Calculated properties

Calculations on *CH₃CH₂C(O)CHCHCHCH + *O → *CH₃CH₂C(O)CCHCHCH + *OH on Co(0001) with r2SCAN+rVV10//rev-vdW-DF2 (remark: not checked against measurements) yield a ΔE_rxn (species adsorbed separately) of -0.06 eV.

Calculations on the surface reaction AlCl(ads) → Al(ads) + Cl(ads) on Mo(321) with optB88-vdW//rev-vdW-DF2 (remark: this method puts whole depositions too far uphill) yield a ΔE_rxn (species adsorbed separately) of -0.49 eV.

Calculations on the dissociation of adsorbed CH₂CH₂CH₂C into adsorbed CHCH₂CH₂C and H on Ir(211) with optB88-vdW//rev-vdW-DF2 (remark: not checked against measurements) yield a ΔE_rxn (species adsorbed separately) of -0.38 eV.

With rev-vdW-DF2//r2SCAN+rVV10, we obtain for the reaction O-[C4H12NSi]* + AlMe3 → O-AlMe2* + [C4H12NSi]Me (AlMe3 = trimethylaluminium) at a full inhibitor layer of bis(dimethylamino)dimethylsilane (bound by SiMe2(NMe2)2 + H* → SiC4H12N* + C2H7N; 1.8 per nm²) on a-Al₂O₃ (7.2 OH/nm²) (1.11 nm² cell) (remark: not checked against measurements; one patch of a glass that a learned potential made; the slab has a lower form) an energy change of reaction from isolated reactants to adsorbed products of -0.54 eV and a ΔE_rxn (separated reactants → separated products) of -0.06 eV.

Calculations on the reaction O-[C3H9Si]* + CoCp2 → O-Co(C5H5)* + [C3H9Si]C5H5 (CoCp2 = bis(cyclopentadienyl)cobalt) at a full inhibitor layer of (dimethylamino)trimethylsilane (bound by SiMe3(NMe2) + H* → SiC3H9* + C2H7N; 0.7 per nm²) on model SiOCH: methylated a-SiO₂, 2.8 Si-CH₃ nm⁻², 1.4 OH nm⁻² (1.45 nm² cell) with rev-vdW-DF2//r2SCAN+rVV10 (remark: not checked against measurements; one patch of a glass that a learned potential made; the slab may have a lower form) yield an energy change of reaction from isolated reactants to adsorbed products of 1.36 eV.

Calculations on the fragmentation of adsorbed Al(CH₃)I into AlI and CH₃ adspecies on Al-terminated Al₃Ti(110) with optB88-vdW//rev-vdW-DF2 (remark: this method puts whole depositions too far uphill) yield a ΔE_rxn (species adsorbed separately) of 0.49 eV.

Calculations on *Rh(C₂H₅)(CO)₂ + *H → *Rh(CO)₂ + *C₂H₆ on Rh(111) with rev-vdW-DF2 (remark: this method puts whole depositions too far uphill) yield a ΔE_rxn (species adsorbed separately) of 0.14 eV.

Calculations on the reaction RhCl(PF3)2* + Si* → Rh(PF3)2* + SiCl* on Si-terminated MnP-type RhSi(011) (axes b < a < c) with optB88-vdW//rev-vdW-DF2 (remark: this method puts whole depositions too far uphill) yield a ΔE_rxn (species adsorbed separately) of -0.19 eV.

With r2SCAN+rVV10//rev-vdW-DF2, we obtain for the reaction MoNCl* → MoCl* + N* on Mo/N-terminated β-Mo2N(001) (remark: this method puts whole depositions too far uphill) a ΔE_rxn (species adsorbed separately) of 0.59 eV.

Calculations on the reaction CH2CH* → CH2* + CH* on Ni/Si-terminated NiSi(010) (axes b < a < c) with optB88-vdW//rev-vdW-DF2 (remark: not checked against measurements) yield a ΔE_rxn (species adsorbed separately) of -0.30 eV.

With ωB97M-V//r2SCAN+rVV10, we obtain for the reaction [C4H9S]* + HfCp2Cl2 → Cl* + [C4H9S]Hf(C5H5)2Cl (HfCp2Cl2 = dichlorobis(cyclopentadienyl)hafnium) at a full inhibitor layer of butanethiol (bound by BuSH + OH* → C4H9S* + H2O; 3.3 per nm²) on a-HfO₂ (6.7 OH/nm²) (1.19 nm² cell) (remark: not checked against measurements; one patch of a glass that a learned potential made; the separated products may be too high) a ΔE_rxn (separated reactants → separated products) of 0.71 eV.

With r2SCAN+rVV10, we obtain for the reaction La-O + H2O → La-OH + H-O of one molecule with one La-O bond in LaAlO₃ in non-crystalline form (lowest found in a search over such bonds) (remark: this method missed its lab check on reaction energies; a learned potential made the glass; the search is unsure in glasses with a metal; the attacked bond doesn't fully break) a Δ_rE relative to the infinitely separated molecule and glass, negative if exoergic of -1.80 eV.

With HSE06-D3(BJ)//r2SCAN+rVV10 with a CCSD(T) cluster correction, we obtain for the etch step (*Ge)2SiF2 + F(g) → (*Ge)SiF3 + *Ge• (F• breaking the Si-Ge back bond, from the Si side; once the site has reacted with 1 F2; Ge in place of three of the site's Si neighbours) on Si(100)-(2×1), with one F on each dimer atom (1.18 nm² cell) (remark: not checked against measurements; the path was followed in a higher electronic state) a reaction energy referenced to the separated reactants of -4.06 eV.

Calculations on *SiBrN(CH₃)₂ → *N(CH₃)₂ + *SiBr on the Si-terminated (112) facet of tetragonal-phase MoSi₂ with optB88-vdW//rev-vdW-DF2 (remark: not checked against measurements; the surface itself rearranges) yield a ΔE_rxn (species adsorbed separately) of 0.08 eV.

Calculations on the reaction H2O* + O* → 2 OH* on Al/Rh-terminated RhAl(110) with rev-vdW-DF2 (remark: not checked against measurements) yield a ΔE_rxn (species adsorbed separately) of -0.27 eV.

With RPBE//rev-vdW-DF2, we obtain for the surface reaction AlH₂* + CoCl₂* ⟶ AlH₂Cl* + CoCl* on the Al/Co-terminated CoAl(110) slab (remark: this method puts whole depositions too far uphill; the program warned about an electronic state) a ΔE_rxn (species adsorbed separately) of -1.56 eV.

With r2SCAN+rVV10//rev-vdW-DF2, we obtain for Al(CH₃CH(CH₃)O)(CH₃)* → Al(CH₃)* + CH₃CH(CH₃)O* on the Al-terminated γ-TiAl(110) surface (remark: this method puts whole depositions too far uphill; the slab's lower magnetic state isn't used) a ΔE_rxn (species adsorbed separately) of 0.21 eV.

Calculations on the reaction HfCp(NMe2)3 → C11H22HfN3* + H* (by C-H scission; HfCp(NMe2)3 = (cyclopentadienyl)tris(dimethylamido)hafnium) at a full inhibitor layer of pyridine (bound by pyridine → C5H4N* + ½ H2; 4.7 per nm²) on clean W(110) surface (1.48 nm² cell) with optB88-vdW//r2SCAN+rVV10 (remark: not checked against measurements; a product has no bond to the surface, and might desorb) yield an energy change of reaction from isolated reactants to adsorbed products of 0.79 eV.

Calculations on the etch step HF(g) → F (on 2 Sr) + H (on 1 O) (HF splitting its H-F bond, starting over Sr and O) on bare tetragonal SrTiO3(001), SrO-ended (1.21 nm² cell) with ωB97M-V//r2SCAN+rVV10 (remark: not checked against measurements) yield a reaction energy referenced to the separated reactants of -2.27 eV.

Calculations on the reaction CH3N(CH)NH2* → CH3NCH* + NH2* on Ni(111) with optB88-vdW//rev-vdW-DF2 (remark: not checked against measurements) yield a ΔE_rxn (species adsorbed separately) of -1.41 eV.

Calculations on the reaction Co(NO)* → Co* + NO* on Co/Si-terminated CoSi(100) precovered with 15.4 Si per nm² (1.17 nm² cell) with RPBE//rev-vdW-DF2 (remark: this method puts whole depositions too far uphill; the surface itself rearranges; the layer rearranges into a higher form than its reference, and a lower one may exist) yield a ΔE_rxn (species adsorbed separately) of -0.58 eV.

With rev-vdW-DF2//r2SCAN+rVV10, we obtain for the reaction Al(CH3)3(g) → Al(CH3)2* + CH3* (dissociative adsorption; Al(CH3)2 goes to the C atom and CH3 to the Si atom) at an atom of a step's edge and a top atom bonded to it (bare C and bare Si) on otherwise H-terminated 4H-SiC(0001) with bilayer steps (2.62 nm² cell) (remark: not checked against measurements) an energy of reaction, from isolated reactants to product of -3.27 eV.

With optB88-vdW//rev-vdW-DF2, we obtain for CH₂CC(ads) → CHCC(ads) + H(ads) on Si-terminated NiSi₂(111) (remark: not checked against measurements) a ΔE_rxn (species adsorbed separately) of 0.50 eV.

With RPBE//rev-vdW-DF2, we obtain for the reaction Ti(NH2)I3* + H* → Ti(NH2)I2* + HI* on N/Ti-terminated TiN(100) (remark: this method puts whole depositions too far uphill) a ΔE_rxn (species adsorbed separately) of 1.66 eV.